## Rh 2-mer on clean Ge(100) reconstructed p(2×2) with buckled dimers, most stable structure found, including reactions with the surface
HSE06+D3(BJ)//r2SCAN+rVV10 results
remark: the same calculation in r2SCAN+rVV10 missed its lab check; an atom lies within the surface; may include a change of the surface itself; it reacts with the surface, and a lower structure may well be missing
average adatom–adatom binding energy per atom of the cluster, isolated-adatom reference (positive = attractive): 0.59 eV